Simulation summary

When Ti4InC2P (#187) is calculated with r2SCAN+SOC, the density of states within about 0.2 eV of the Fermi energy is 0.476 states/eV per atom. We ran rVV10 on a 2D form of Mo2VSe5Te (#8) (2 layers) and found that its density of states within about 0.2 eV of the Fermi energy is 0.272 states/eV per atom, its DOS spin polarization near E_F is -16.14 % and its maximum spin magnetic moment on a single atom is 0.671 μ_B. When AuCrTe2 (10-10) (#166) (10.3 Å film) is calculated with r²SCAN, the density of states within about 0.2 eV of the Fermi energy is 0.204 states/eV per atom, the DOS spin polarization near E_F is 68.32 % and the maximum spin magnetic moment on a single atom is 3.884 μ_B. When MgRhPdZn (110) (#216) (4.3 Å film) is calculated with HISS+SOC, the density of states within about 0.2 eV of the Fermi energy is 0.225 states/eV per atom. When a (001) film of Ra2AuO3 (about 13 Å thick (on the ordered crystal's own axes), with Ba for the outermost Ra) is calculated with HSE06, the density of states within about 0.2 eV of the Fermi energy is 0.059 states/eV per atom. We ran SOGGA on the (110) surface of Sc3Te4 (C2/m) (3.9 Å film) and found that its density of states within about 0.2 eV of the Fermi energy is 1.115 states/eV per atom. When a (10-10) thin film of Ba2LaAg6 (about 7 Å thick ({11-20} on the underlying hexagonal axes)) is calculated with WC (remark: doubtful), the density of states within about 0.2 eV of the Fermi energy is 0.704 states/eV per atom. We ran r2SCAN+SOC on Ag3SF2 (Immm) and found that its density of states within about 0.2 eV of the Fermi energy is 0.294 states/eV per atom. When Sc6MnAs2 (10-10) (#189) (6.2 Å film) is calculated with r²SCAN, the density of states within about 0.2 eV of the Fermi energy is 1.130 states/eV per atom. When ZrPt7Ge2 (100) (#139) (8.0 Å film) is calculated with HSE06, the density of states within about 0.2 eV of the Fermi energy is 0.288 states/eV per atom. We ran r²SCAN on Hf3RhS6 (#148) and found that its density of states within about 0.2 eV of the Fermi energy is 0.477 states/eV per atom. We ran HSE12 on AgZn4 (#139) and found that its density of states within about 0.2 eV of the Fermi energy is 0.217 states/eV per atom. We ran PBEsol on Ru4CuAl5 (P4/m) and found that its density of states within about 0.2 eV of the Fermi energy is 0.351 states/eV per atom, its polycrystalline shear modulus in the Voigt-Reuss-Hill approximation is 114.5 GPa, its isotropic Young's modulus in the Voigt–Reuss–Hill (VRH) scheme is 288.0 GPa, its C11 is 335.8 GPa, its C12 is 124.0 GPa and its C13 is 130.8 GPa. When SrNiCu2 (10-10) (#166) (7.1 Å film) is calculated with r2SCAN+rVV10, the density of states within about 0.2 eV of the Fermi energy is 0.537 states/eV per atom. We ran HSE06 on Mg8Bi (100) (#139) (9.7 Å film) and found that its density of states within about 0.2 eV of the Fermi energy is 0.381 states/eV per atom. We ran r²SCAN on InGaAsSb (110) (#99) (10.8 Å film) and found that its density of states within about 0.2 eV of the Fermi energy is 0.236 states/eV per atom. We ran r²SCAN on V2MnPd6 (001) (#12) (7.7 Å film) and found that its density of states within about 0.2 eV of the Fermi energy is 0.630 states/eV per atom, its DOS spin polarization near E_F is 41.39 % and its maximum spin magnetic moment on a single atom is 4.138 μ_B. When Ta8Ir (110) (#139) (13.7 Å film) is calculated with HSE06, the density of states within about 0.2 eV of the Fermi energy is 0.718 states/eV per atom. When Co2NiAl (#119) is calculated with LDA, the density of states within about 0.2 eV of the Fermi energy is 0.934 states/eV per atom, the average band velocity magnitude at E_F is 2.200 10⁵ m/s, the DOS spin polarization near E_F is -46.01 % and the maximum spin magnetic moment on a single atom is 1.268 μ_B. We ran r²SCAN on MnAuCuAl (110) (#216) (8.6 Å film) and found that its density of states within about 0.2 eV of the Fermi energy is 0.344 states/eV per atom and its maximum spin magnetic moment on a single atom is 4.201 μ_B. When Ti3WNi2 (#123) is calculated with SOGGA, the density of states within about 0.2 eV of the Fermi energy is 1.170 states/eV per atom. When Sr2CoOsO6 (#87) is calculated with PBEsol, the density of states within about 0.2 eV of the Fermi energy is 0.829 states/eV per atom, the DOS spin polarization near E_F is 17.94 % and the maximum spin magnetic moment on a single atom is 2.578 μ_B. We ran HSE06 on Pt5Cu4 (110) (#139) (11.4 Å film) and found that its density of states within about 0.2 eV of the Fermi energy is 0.532 states/eV per atom. We ran r2SCAN+D3(BJ)-ATM+SOC on BaCu2GaS4 (#121) and found that its density of states within about 0.2 eV of the Fermi energy is 0.481 states/eV per atom.